DFT results

## ordered Ba0.5Sr0.5Bi5 (C2/m, no. 12), +4.5% shear, axes [010] and [100]
PBEsol results
mean nearest-neighbour distance: 3.215 Å
d_min(Sr–first shell): 3.443 Å
maximum first-shell Sr–neighbour separation r_max: 4.222 Å

## Rb4ZnSb2 (R-3m, no. 166), using the K4ZnSb2 cell parameters
r2SCAN results
mean nearest-neighbour distance: 3.105 Å
first-shell ⟨d⟩ at the Rb site: 3.962 Å

## LiSb3O4Br2 (Amm2, no. 38), using the LiSb3O4Cl2 cell parameters
r2SCAN results
mean nearest-neighbour distance: 2.320 Å
first-shell ⟨d⟩ at the Br site: 3.493 Å

## CdCN2 (I-42d), on the lattice of ZnCN2
PBEsol results
mean nearest-neighbour distance: 1.442 Å
average distance from the Cd site to its 4 nearest neighbors: 2.152 Å

## Rb2AuF5 (P4/mmm), on the lattice of Rb2CuF5
r2SCAN results
mean nearest-neighbour distance: 2.265 Å
average distance from the Au site to its 6 nearest neighbors: 2.049 Å

## KLiCdTe2 (I-4m2, no. 119), using the KLiMgTe2 cell parameters
PBEsol results
mean nearest-neighbour distance: 3.019 Å
average distance from the Cd site to its 4 nearest neighbors: 2.836 Å

## Li4HF3 (Pm-3m), +1.5% shear strain between [110] and [001]
r2SCAN results
mean nearest-neighbour distance: 1.999 Å
d_min(Li–first shell): 1.999 Å
maximum first-shell Li–neighbour separation r_max: 1.999 Å

## KBaRu2O6 (Pmmm, no. 47), using the KBaTi2O6 cell parameters
PBEsol results
remark: doubtful
mean nearest-neighbour distance: 2.125 Å

## Ag2HgGeS2TeSe (P1, no. 1), using the Ag2HgSnS2TeSe cell parameters
r2SCAN results
mean nearest-neighbour distance: 2.461 Å
average distance from the Ge site to its 4 nearest neighbors: 2.398 Å

## Fe2Al3 (P-3m1, no. 164), using the Fe2Ga3 cell parameters
r2SCAN results
mean nearest-neighbour distance: 2.404 Å
first-shell ⟨d⟩ at the Al site: 2.692 Å

## K2PtAs2 (Cmcm), on the lattice of K2PtP2
HSE06 results
mean nearest-neighbour distance: 2.782 Å
average distance from the As site to its 3 nearest neighbors: 2.468 Å

## ordered In0.5Ga0.25Al0.25As (P-4m2, no. 115), using the In2GaAlSb4 cell parameters
r2SCAN results
mean nearest-neighbour distance: 2.719 Å
average distance from the As site to its 4 nearest neighbors: 2.753 Å

## NaYO2 (P63/mmc), +2% uniaxial strain along [11-20], other dimensions held
r2SCAN results
mean nearest-neighbour distance: 2.346 Å
d_min(O–first shell): 2.283 Å
maximum first-shell O–neighbour separation r_max: 2.596 Å

## BaY2O4 (Cmcm), on the lattice of BaLa2O4
r2SCAN results
mean nearest-neighbour distance: 2.400 Å
average distance from the Y site to its 6 nearest neighbors: 2.416 Å

## VWS2Se2 (Cm, no. 8), using the MoWS2Se2 cell parameters
r2SCAN+rVV10 results
mean nearest-neighbour distance: 2.400 Å
average distance from the V site to its 6 nearest neighbors: 2.420 Å

## NbAl (Fd-3m, no. 227), using the WAl cell parameters
r2SCAN results
mean nearest-neighbour distance: 2.694 Å
average distance from the Nb site to its 8 nearest neighbors: 2.694 Å

## Hf2Mn (I4/mmm, no. 139), using the Ta2Mn cell parameters
r2SCAN results
mean nearest-neighbour distance: 2.621 Å
average distance from the Hf site to its 14 nearest neighbors: 2.924 Å

## SrAs3 (C2/m, no. 12), using the BaAs3 cell parameters
r2SCAN results
mean nearest-neighbour distance: 2.652 Å
average distance from the Sr site to its 10 nearest neighbors: 3.486 Å

## AlSiTe (R-3m), +4.5% shear strain between [1-100] and [0001]
r2SCAN+rVV10 results
mean nearest-neighbour distance: 2.495 Å
d_min(Te–first shell): 2.641 Å
maximum first-shell Te–neighbour separation r_max: 2.649 Å

## MgZn2SeTe2 (Imm2), +2.25% shear strain between [100] and [010]
r2SCAN results
mean nearest-neighbour distance: 2.547 Å
d_min(Zn–first shell): 2.472 Å
maximum first-shell Zn–neighbour separation r_max: 2.651 Å

## ScY3Ga2N6 (P3m1, no. 156), using the ScIn3Ga2N6 cell parameters
HSE06 results
mean nearest-neighbour distance: 2.007 Å
average distance from the Y site to its 4 nearest neighbors: 2.154 Å

## LiHfIrGe (F-43m, no. 216), +3% shear, axes [001] and [110]
r2SCAN results
mean nearest-neighbour distance: 2.645 Å
d_min(Ir–first shell): 2.650 Å
maximum first-shell Ir–neighbour separation r_max: 2.738 Å

## BaSe (R3m, no. 160), using the BaTe cell parameters
HSE06 results
mean nearest-neighbour distance: 3.509 Å
average distance from the Se site to its 6 nearest neighbors: 3.528 Å

## Zr2TiPt (P4/mmm, no. 123), using the Zr2TiNi cell parameters
r2SCAN results
mean nearest-neighbour distance: 2.859 Å
average distance from the Pt site to its 8 nearest neighbors: 2.839 Å

## Mg2AsH (R-3m), on the lattice of Mg2PH
r2SCAN results
mean nearest-neighbour distance: 1.969 Å
average distance from the As site to its 6 nearest neighbors: 2.587 Å

## In2BP3 (I-4m2), -1.5% biaxial strain in the (001) plane, other dimensions held
r2SCAN results
mean nearest-neighbour distance: 2.294 Å
d_min(B–first shell): 2.123 Å
maximum first-shell B–neighbour separation r_max: 2.123 Å

## Co2N (Pnnm, no. 58), +5.4% shear, axes [001] and [100]
r2SCAN results
mean nearest-neighbour distance: 1.862 Å
d_min(Co–first shell): 1.862 Å
maximum first-shell Co–neighbour separation r_max: 1.898 Å

## ordered TaSe0.75S1.25 (P3m1, no. 156), using the Pd4Se3S5 cell parameters
r2SCAN+D3(BJ) results
mean nearest-neighbour distance: 2.442 Å
average distance from the Ta site to its 6 nearest neighbors: 2.509 Å

## SrPdZn4 (F-43m, no. 216), using the SrPdAu4 cell parameters
r2SCAN results
mean nearest-neighbour distance: 2.878 Å
average distance from the Zn site to its 6 nearest neighbors: 2.771 Å

## AgLiMgO2 (C2/m, no. 12), using the KLiMgO2 cell parameters
HSE06 results
mean nearest-neighbour distance: 2.012 Å
average distance from the Ag site to its 18 nearest neighbors: 3.172 Å

## ZrVAl2 (I4/mmm, no. 139), using the TiVAl2 cell parameters
r2SCAN results
mean nearest-neighbour distance: 2.740 Å
average distance from the Zr site to its 12 nearest neighbors: 2.770 Å

## Ba6S5Te (C2/m), +6.75% shear strain between [001] and [010]
r2SCAN results
mean nearest-neighbour distance: 3.156 Å
d_min(S–first shell): 3.101 Å
maximum first-shell S–neighbour separation r_max: 3.366 Å